{"formula": "alpha-quartz silica", "case": "complex formed by an Al-on-Si substitution and a H interstitial (Al_Si–H_i), charge -1, spin 1/2, about C1 symmetry, nucleus: O with 1 Si at 1.57 Å and 1 Al at 1.73 Å, 2.24 Å from the atom with the most spin", "xc": "r2SCAN on HSE06 geometries", "remark": "this charge is never the stable one; in a test radical the isotropic part was over 25% off the all-electron value", "isotropic hyperfine parameter a for ¹⁷O [MHz]": -50.8, "b(¹⁷O) in A∥ = a + 2b [MHz]": -6.48}
{"formula": "polar orthorhombic (Pca21) HfO2 with Y on 12.5% of the cation sites and Nb on 12.5% of the cation sites", "case": "stress-free, one quasi-random Hf24Y4Nb4O64 cell, uniform polarization reversal with oxygen crossing the cation planes, through Pbcm", "xc": "r2SCAN+rVV10", "remark": "not checked against measurements", "ferroelectric switching barrier [meV per formula unit]": 141.3, "ΔE between final and initial polarization states, E_final − E_initial, with dopants kept on their original sites [meV per formula unit]": 0.8, "Ps along c (ΔP/2) [μC/cm²]": 67.5}
{"formula": "XeF2 bound to hydroxylated monoclinic HfO2(-111), areal OH densities: terminal 2.3/nm², bridging 2.3/nm²", "case": "coverage 0.76 per nm², reacted: split into Xe (on Hf) and 2 × F (on Hf), 2 Xe-F bonds opened", "xc": "rev-vdW-DF2//r2SCAN+rVV10", "remark": "not checked against measurements; other products may be lower", "reactive adsorption energy relative to the gas-phase molecule (negative = exothermic) [eV]": -3.04}
{"formula": "surface reaction Al(CH3CH(CH2)CH3)2(ads) → Al(CH3CH(CH2)CH3)(ads) + CH3CH(CH2)CH3(ads) on CoAl(110) with Al/Co termination", "xc": "harmonic transition-state theory on rev-vdW-DF2", "remark": "this method missed its lab check on barriers", "log10 of the forward rate constant in s⁻¹ at 200 °C": 10.0, "log10 of the forward rate constant in s⁻¹ at 300 °C": 10.6, "log10 of the forward rate constant in s⁻¹ at 400 °C": 10.9, "log₁₀(k_−1/s⁻¹), reverse step, per site with θ = 1 for each reacting adsorbate, T = 300 °C": 7.3}
{"formula": "surface decomposition of PH2* to PH* + H* on the Si termination of NiSi2(111)", "xc": "RPBE//rev-vdW-DF2", "remark": "not checked against measurements", "reaction energy relative to isolated adsorbed species, without coadsorbate interactions [eV]": -0.08}
{"formula": "decomposition of adsorbed CCCC to adsorbed CCC and adsorbed atomic carbon on Co/Si-terminated CoSi(100)", "xc": "r2SCAN+rVV10//rev-vdW-DF2", "remark": "the same calculation in rev-vdW-DF2 missed its lab check; the surface itself rearranges; the slab's lower magnetic state isn't used", "Ea from the adsorbed reactant [eV]": 0.89}
{"formula": "free pair of neutral molybdenum and indium atoms", "case": "for the lowest-energy unrestricted determinant found", "xc": "scalar-relativistic LDA", "remark": "unlike r2SCAN's", "net unpaired electron count at an internuclear distance of 2 Å": 3}
{"formula": "EtOH adsorbed on hydroxylated α-Al2O3(0001), with 15.3 bridging OH per nm²", "case": "adsorbed as the whole molecule, 0.73 per square nanometre", "xc": "RPA+rSE@PBEsol//r2SCAN+rVV10", "remark": "not checked against measurements", "adsorption energy E_ads (negative = exothermic) [eV]": -0.72}
{"formula": "gas-phase dissociative electron attachment e⁻ + BH(NHMe)2 → B(NHMe)2⁻ + H", "xc": "ωB97M-V//ωB97X-D3(BJ)", "remark": "not checked against measurements", "thermochemical threshold at 0 K [eV]": 4.48}
{"formula": "interstitial H near the Si(001)/Si3N4 interface", "case": "0.3 Å into the Si from interface 2, bonded to 1 N at charge +1, bonded to 1 Si at charge -1", "xc": "DFT-HSE06", "remark": "one site in one model; the H stays a proton, with its electrons on the stack's own atoms; this method missed its lab check", "effective correlation energy U_eff at charge state 0 [eV]": -0.52}
{"formula": "Rh cluster with 6 atoms on Ru(0001)", "case": "most stable flat-lying geometry", "xc": "r2SCAN+rVV10", "remark": "the program warned about an electronic state", "r_min(Rh-Rh) within the cluster [Å]": 2.63, "d_min(Ru_surf) [Å]": 2.51, "cluster charge by Bader (QTAIM) partitioning [e]": -0.82, "Hirshfeld net spin population N↑ − N↓ of the cluster [Bohr magnetons]": 2.4, "E_adh, frozen free-cluster reference (positive = bound) [eV]": 19.15}
{"formula": "a-Si3N4 with 4.3 NH2/nm² and 4.3 NH/nm²", "case": "reaction N-H* + Hf(NMe2)4 → N-Hf(NMe2)3* + HNMe2 (Hf(NMe2)4 = tetrakis(dimethylamido)hafnium) at a full inhibitor layer of hexafluoroacetylacetone (enol) (bound by Hhfac + NH2* → C5HO2F6* + NH3; 1.7 per nm²), less one molecule per cell,, supercell area 1.16 nm², p_gas = 10 Pa", "xc": "transition-state theory on optB88-vdW//r2SCAN+rVV10", "remark": "not checked against measurements; its edge-sharing tetrahedra may be unusually reactive; one patch of a glass that a learned potential made; the slab has a lower form; with estimated vibrations", "log₁₀ of the net reaction rate per surface site (s⁻¹) at 150 °C, side reactions ignored": 3.7, "log₁₀ of the net reaction rate per surface site (s⁻¹) at 250 °C, side reactions ignored": 2.4, "log₁₀ of the net reaction rate per surface site (s⁻¹) at 350 °C, side reactions ignored": 1.3}
{"formula": "gaseous CrI2", "case": "name: chromium diiodide", "xc": "ωB97X-D3(BJ)", "ZPVE [eV]": 0.035}
{"formula": "free pair of neutral chromium and lead atoms", "case": "lowest state found, head-on (180° c.m. scattering), c.m. energies", "xc": "scalar-relativistic r2SCAN", "remark": "not checked against measurements", "minimum internuclear distance at a collision energy of 300 eV [Å]": 0.895, "minimum internuclear distance at a collision energy of 1000 eV [Å]": 0.657, "minimum internuclear distance at a collision energy of 3000 eV [Å]": 0.473}
{"formula": "lone Sn atom on a substrate-free pristine 1T-SnS2 single layer", "case": "as adsorbed, periodic sheet model with 48 atoms", "xc": "HSE06+rVV10 on r2SCAN+rVV10 geometries", "E_HOMO − E_vac (atom side) [eV]": -5.19, "lowest unoccupied molecular orbital (LUMO) energy with respect to the vacuum on the atom's side of the sheet [eV]": -4.49}
{"formula": "gaseous MoCp2H2⁺", "case": "doublet, cation of: bis(cyclopentadienyl)dihydridomolybdenum", "xc": "ωB97X-D3(BJ)", "ZPVE [eV]": 5.133}
{"formula": "clean Mo(110)", "case": "C atom (bonded to H, C and S, and to 2 Mo of the surface) of intact adsorbed thiophene, surface coverage 0.89 nm⁻²", "xc": "RPBE ΔSCF on r2SCAN+rVV10 geometries", "remark": "not checked against measurements; at best metastable, as a reacted form is lower", "core-level C 1s binding-energy shift (relative to C bonded to H, C and S in gaseous thiophene, after adding the adsorbate-free surface's work function) [eV]": -1.32}
{"formula": "2H-tungsten diselenide", "case": "Ag-on-W substitution (Ag_W)", "xc": "r2SCAN+rVV10 with HSE06 band edges", "remark": "a lower state may be missing; such peaks were too low in GaN", "photoluminescence peak energy for radiative recombination of a conduction-band electron with the defect in charge state 0 [eV]": 0.74}
{"formula": "dissociation of adsorbed CH3CH2CH2CH2 into adsorbed CH3CH2CH2CH and H on the Ni/Si-terminated NiSi(111) surface", "xc": "RPBE//rev-vdW-DF2", "remark": "not checked against measurements", "reaction energy relative to isolated adsorbed species, without coadsorbate interactions [eV]": 0.20}
{"formula": "the gas-phase reaction [ZnMe(OtBu)]2 → 2 ZnMe(OtBu)", "xc": "a collision-limit estimate on ωB97M(2)//PBE0-D3(BJ)", "remark": "not checked against measurements", "common logarithm of an upper bound on the high-pressure-limit rate constant in s⁻¹ at 200 °C": 1.9, "common logarithm of an upper bound on the high-pressure-limit rate constant in s⁻¹ at 300 °C": 5.0, "common logarithm of an upper bound on the high-pressure-limit rate constant in s⁻¹ at 400 °C": 7.2}
{"formula": "polar orthorhombic (Pca21) ZrO2 with La on 6.25% of the cation sites, Ga on 6.25% of the cation sites and compensating vacancies on 3.12% of the O sites", "case": "stress-free, one quasi-random Zr28La2Ga2O62 cell, single domain, axis 1 the long one and 3 along the polarization as counted from fluorite", "xc": "r2SCAN+rVV10", "remark": "not checked against measurements; the polar phase is strongly distorted", "piezoelectric strain constant d33 [pm/V]": 0.7, "piezoelectric strain constant d31 [pm/V]": 17.4, "piezoelectric strain constant d32 [pm/V]": -18.9, "piezoelectric strain constant d15 [pm/V]": 0.4, "piezoelectric strain constant d24 [pm/V]": 21.0, "substrate-clamped piezoelectric response d33,f along c [pm/V]": -2.01}
{"formula": "Si dangling bond (backed by three O) with added H near the interface of SiO2 on Si(001) (model 2)", "case": "a-SiO2 side of interface 1, d = 2.6 Å", "xc": "DFT-HSE06", "remark": "one site in one model", "net spin moment, q = 0 [Bohr magnetons]": 0.00}
{"formula": "amorphous indium gallium zinc oxide with an atomic ratio of In:Ga:Zn = 1:1:2", "case": "O atom (bonded to 2 In and 2 Zn at 2.02 to 2.23 Å), defect-free, melt-quenched sample 4", "xc": "r2SCAN with semicore states", "remark": "such values missed their lab check; a learned potential made the glass; the sign means little, as η is near 1", "¹⁷O QCC (C_Q) [MHz]": -1.84}
{"formula": "bare Ag(111)", "case": "reaction MoO2Cl2 → MoO2Cl* + Cl* (dissociative adsorption), 1.15 nm² cell", "xc": "r2SCAN+rVV10", "remark": "this method missed its lab check on barriers; the saddle may be that of another motion", "Ea from the start of the path [eV]": 0.09, "TS energy vs. separated reactants [eV]": -0.87, "energy barrier of the reverse step [eV]": 0.12, "overall activation energy, largest rise from any state to a later one [eV]": 0.09}